Simulation summary

ordered W₀.₅Mo₀.₅Pd₂(101) (space group P4/mmm, No. 123), t_film = 10.6 Å | HSE06 | calculated electronic band gap 0.0 eV
Co₂Sc₃Zr₂(001) (space group C2/m, No. 12), t_film = 7.4 Å | HSE06 | calculated electronic band gap 0.0 eV
Cu₃Pd(10-10) (space group P6₃/mmc, No. 194), t_film = 9.0 Å | HSE06 | calculated electronic band gap 0.0 eV; vs observed: bulk Cu3Pd (Fm-3m): band gap = 0 eV (a metal, no gap)
NiSiZr(100) (space group Imm2, No. 44), t_film = 7.8 Å | HSE06 | calculated electronic band gap 0.0 eV